DFT results

1. Nb12Al3Sb [Pmmm]: r2SCAN meta-GGA Drude plasma frequency 2.95 eV, Fermi-surface rms average of vF 2.13 ×10⁵ m/s, ρ·λ 13.3 ×10⁻¹⁶ Ω m², smallest intraband plasma frequency 2.78 eV, max. plasma freq. 3.13 eV, resistivity–mean free path product along the best axis 11.7 ×10⁻¹⁶ Ω m²